r²SCAN run on InB3N4 (P3m1), neutral native B interstitial, 32-atom supercell finished: greatest distance moved by any host atom = 0.548 Å
r²SCAN run on Sr4YSe5 (I4/m), neutral native Sr interstitial, 30-atom supercell (remark: doubtful: the result may have an error that comes from the set-up or the analysis) finished: greatest distance moved by any host atom = 2.515 Å
GGA-PBEsol run on Mn3Sn2S2 (R-3m), neutral vacancy on the Mn sublattice, 28-atom supercell finished: greatest distance moved by any host atom = 0.220 Å
r²SCAN run on Cu6InO8Cl (Fm-3m), neutral interstitial H, 32-atom supercell finished: greatest distance moved by any host atom = 0.224 Å
r²SCAN run on VNi3Se4 (P-43m), neutral interstitial N, 32-atom supercell finished: greatest distance moved by any host atom = 0.424 Å
r²SCAN run on GeSi4C5 (C2), neutral interstitial Li, 40-atom supercell finished: greatest distance moved by any host atom = 0.198 Å
r²SCAN run on Co4NiSi5 (P4/m), neutral Si antisite on the Co site, 30-atom supercell finished: greatest distance moved by any host atom = 0.374 Å
r²SCAN+D3(BJ) run on 2H-VSe2 (P63/mmc), neutral O interstitial, 24-atom cell finished: greatest distance moved by any host atom = 0.101 Å
GGA-PBEsol run on Nb2SC MAX phase (P63/mmc), neutral interstitial N, 32-atom supercell finished: greatest distance moved by any host atom = 0.144 Å
HSE run on LaAgSeTe (P21/c), neutral Te antisite on the Se site, 32-atom supercell finished: greatest distance moved by any host atom = 0.144 Å
GGA-PBEsol run on Ba4SrB3N6 (Im-3m), neutral interstitial O, 28-atom supercell finished: greatest distance moved by any host atom = 2.296 Å
HSE run on YTlGeBr6 (P312), neutral native Br interstitial, 27-atom supercell finished: greatest distance moved by any host atom = 1.386 Å
r²SCAN+D3(BJ) run on Hf2Zr2S5Se3 (P3m1), neutral native S interstitial, 36-atom supercell finished: greatest distance moved by any host atom = 1.037 Å
r²SCAN run on BaMg2PtSi (I4mm), neutral Pt vacancy, 25-atom cell finished: greatest distance moved by any host atom = 0.283 Å
r²SCAN run on Zr6BI12 (R-3), neutral native B interstitial, 38-atom supercell finished: greatest distance moved by any host atom = 0.764 Å
r²SCAN run on rock-salt KBr (Fm-3m), neutral Xe interstitial, 54-atom cell finished: greatest distance moved by any host atom = 2.208 Å